First-principles data

Calculations on K2In2B2P4O16(OH)2 (space group P-1) with r²SCAN yield a frequency ω of the strongest infrared-active mode of 1085 cm⁻¹, an infrared intensity IIR of the strongest IR-active phonon of 2942 km/mol, a total infrared intensity of 21526 km/mol and a highest LO frequency of the IR-active modes of 3729 cm⁻¹.
With r²SCAN, we obtain for tetragonal AgGaS2 a frequency ω of the strongest infrared-active mode of 314 cm⁻¹, an infrared intensity IIR of the strongest IR-active phonon of 480 km/mol, a total infrared intensity of 1097 km/mol and a highest LO frequency of the IR-active modes of 389 cm⁻¹.
With r2SCAN+U and HSE06, we obtain for InGaCrF6 (space group C2) a frequency ω of the strongest infrared-active mode of 439 cm⁻¹, an infrared intensity IIR of the strongest IR-active phonon of 440 km/mol, a total infrared intensity of 2238 km/mol and a highest LO frequency of the IR-active modes of 550 cm⁻¹.
With r2SCAN+rVV10 and r2SCAN, we obtain for potassium dysprosium sulfide (KDyS2) (space group R-3m) a frequency ω of the strongest infrared-active mode of 185 cm⁻¹, an infrared intensity IIR of the strongest IR-active phonon of 1098 km/mol, a total infrared intensity of 1398 km/mol and a highest LO frequency of the IR-active modes of 304 cm⁻¹.
With r2SCAN+rVV10 and r2SCAN, we obtain for Au2(SeO3)2(SeO4) (space group Cmc21) a frequency ω of the strongest infrared-active mode of 654 cm⁻¹, an infrared intensity IIR of the strongest IR-active phonon of 4049 km/mol, a total infrared intensity of 8790 km/mol and a highest LO frequency of the IR-active modes of 968 cm⁻¹.
With r²SCAN, we obtain for AgGaOS (space group P21/c) a frequency ω of the strongest infrared-active mode of 521 cm⁻¹, an infrared intensity IIR of the strongest IR-active phonon of 606 km/mol, a total infrared intensity of 1940 km/mol and a highest LO frequency of the IR-active modes of 687 cm⁻¹.
Calculations on indium gallium selenide (InGa3Se4) (space group P63mc) with r2SCAN+rVV10 and r2SCAN yield a frequency ω of the strongest infrared-active mode of 208 cm⁻¹, an infrared intensity IIR of the strongest IR-active phonon of 461 km/mol, a total infrared intensity of 1116 km/mol and a highest LO frequency of the IR-active modes of 303 cm⁻¹.
With r²SCAN, we obtain for cesium niobium oxide (CsNbO3) (space group P21/c) a frequency ω of the strongest infrared-active mode of 496 cm⁻¹, an infrared intensity IIR of the strongest IR-active phonon of 651 km/mol, a total infrared intensity of 4388 km/mol and a highest LO frequency of the IR-active modes of 870 cm⁻¹.
Calculations on calcium manganese oxide (CaMnO3) (space group Pnma) with r2SCAN+U and HSE06 yield a frequency ω of the strongest infrared-active mode of 282 cm⁻¹, an infrared intensity IIR of the strongest IR-active phonon of 1431 km/mol, a total infrared intensity of 9405 km/mol and a highest LO frequency of the IR-active modes of 785 cm⁻¹.
Calculations on RuPSe (space group P21/c) with r²SCAN yield a frequency ω of the strongest infrared-active mode of 315 cm⁻¹, an infrared intensity IIR of the strongest IR-active phonon of 578 km/mol, a total infrared intensity of 2073 km/mol and a highest LO frequency of the IR-active modes of 411 cm⁻¹.
Calculations on barium strontium molybdenum nitride (BaSr2MoN4) (space group Pmn21) with r²SCAN yield a frequency ω of the strongest infrared-active mode of 637 cm⁻¹, an infrared intensity IIR of the strongest IR-active phonon of 2571 km/mol, a total infrared intensity of 8401 km/mol and a highest LO frequency of the IR-active modes of 849 cm⁻¹.
With r²SCAN, we obtain for cubic perovskite CsSrF3 a frequency ω of the strongest infrared-active mode of 355 cm⁻¹, an infrared intensity IIR of the strongest IR-active phonon of 533 km/mol, a total infrared intensity of 979 km/mol and a highest LO frequency of the IR-active modes of 417 cm⁻¹.
With r2SCAN+rVV10 and r2SCAN, we obtain for Ag2HgGeTe2S2 (space group C2) a frequency ω of the strongest infrared-active mode of 366 cm⁻¹, an infrared intensity IIR of the strongest IR-active phonon of 489 km/mol, a total infrared intensity of 1941 km/mol and a highest LO frequency of the IR-active modes of 382 cm⁻¹.
Calculations on FeSn(BO3)2 (space group P-1) with r2SCAN+U and HSE06 yield a frequency ω of the strongest infrared-active mode of 1246 cm⁻¹, an infrared intensity IIR of the strongest IR-active phonon of 2724 km/mol, a total infrared intensity of 8195 km/mol and a highest LO frequency of the IR-active modes of 1407 cm⁻¹.
With r²SCAN, we obtain for KHS2O7 (space group P21/c) a frequency ω of the strongest infrared-active mode of 2729 cm⁻¹, an infrared intensity IIR of the strongest IR-active phonon of 3320 km/mol, a total infrared intensity of 8524 km/mol and a highest LO frequency of the IR-active modes of 2822 cm⁻¹.
With r2SCAN+rVV10 and r2SCAN, we obtain for WO2F2 (space group Pmc21) a frequency ω of the strongest infrared-active mode of 806 cm⁻¹, an infrared intensity IIR of the strongest IR-active phonon of 1691 km/mol, a total infrared intensity of 4704 km/mol and a highest LO frequency of the IR-active modes of 1044 cm⁻¹.
Calculations on tetragonal TiSnO3 with r²SCAN yield a frequency ω of the strongest infrared-active mode of 284 cm⁻¹, an infrared intensity IIR of the strongest IR-active phonon of 2538 km/mol, a total infrared intensity of 6728 km/mol and a highest LO frequency of the IR-active modes of 917 cm⁻¹.
With r²SCAN, we obtain for K2Mo3O10 (space group C2/c) a frequency ω of the strongest infrared-active mode of 699 cm⁻¹, an infrared intensity IIR of the strongest IR-active phonon of 1548 km/mol, a total infrared intensity of 8991 km/mol and a highest LO frequency of the IR-active modes of 991 cm⁻¹.
Calculations on Sr2MgGe2O7 (space group P-421m) with r²SCAN yield a frequency ω of the strongest infrared-active mode of 736 cm⁻¹, an infrared intensity IIR of the strongest IR-active phonon of 930 km/mol, a total infrared intensity of 5821 km/mol and a highest LO frequency of the IR-active modes of 869 cm⁻¹.
With r2SCAN+rVV10 and r2SCAN, we obtain for C2H4N8O2Zn (space group C2/c) a frequency ω of the strongest infrared-active mode of 3450 cm⁻¹, an infrared intensity IIR of the strongest IR-active phonon of 2835 km/mol, a total infrared intensity of 10294 km/mol and a highest LO frequency of the IR-active modes of 3498 cm⁻¹.
Calculations on zinc beryllium telluride (ZnBeTe2) (space group Pmn21) with r2SCAN+rVV10 and r2SCAN yield a frequency ω of the strongest infrared-active mode of 412 cm⁻¹, an infrared intensity IIR of the strongest IR-active phonon of 268 km/mol, a total infrared intensity of 1025 km/mol and a highest LO frequency of the IR-active modes of 465 cm⁻¹.
With r2SCAN+U and HSE06, we obtain for Fe2C2N3H3F5 (space group C2/c) a frequency ω of the strongest infrared-active mode of 3422 cm⁻¹, an infrared intensity IIR of the strongest IR-active phonon of 1229 km/mol, a total infrared intensity of 4454 km/mol and a highest LO frequency of the IR-active modes of 3442 cm⁻¹.
With r2SCAN+rVV10 and r2SCAN, we obtain for tetragonal Rb2TeBr6 (space group I4/m) a frequency ω of the strongest infrared-active mode of 192 cm⁻¹, an infrared intensity IIR of the strongest IR-active phonon of 616 km/mol, a total infrared intensity of 1051 km/mol and a highest LO frequency of the IR-active modes of 224 cm⁻¹.
With r2SCAN+U and HSE06, we obtain for gallium vanadium oxide (Ga2V2O7) (space group C2/c) a frequency ω of the strongest infrared-active mode of 603 cm⁻¹, an infrared intensity IIR of the strongest IR-active phonon of 2045 km/mol, a total infrared intensity of 12681 km/mol and a highest LO frequency of the IR-active modes of 958 cm⁻¹.